Calculated properties

With r²SCAN, we obtain for orthorhombic CoYGe (Pnma, #62) a net moment of 0.00 μB/atom.

Calculations on cubic V₄SiS₈ (F-43m, #216) with r²SCAN (remark: the magnetic order is undecided) yield a largest atomic moment of 1.36 μB and a magnetisation of 0.00 T.

Calculations on tetragonal Rh₃ScGe (P4/nmm, #129) with r²SCAN yield an energy of formation of -0.57 eV/atom.

Calculations on trigonal V₃CaLi₃O₃H₉F₂₃ (P3, #143) (start: r²SCAN) with derived from DFT (r2SCAN) yield a band gap of the r2SCAN run from which G0W0 starts of 3.97 eV.

With r2SCAN+rVV10, we obtain for NbSeO4 (Pmm2) a density of 3.89 g/cm³, an energy above competing phases of 163 meV/atom and a cohesive energy of 5.32 eV/atom.

With r²SCAN, we obtain for orthorhombic Co₃Th (Cmcm, #63) a largest atomic moment of 1.81 μB, a magnetisation of 0.00 T and a size of the spin polarisation at Fermi level of 0.00 %.

With r²SCAN, we obtain for tetragonal PdNiAs (P4/nmm, #129) an energy of formation of -0.31 eV/atom.

Calculations on 1T-CrS₂ with r2SCAN+rVV10 yield a shear modulus of 30 GPa and a Young's modulus of 77 GPa.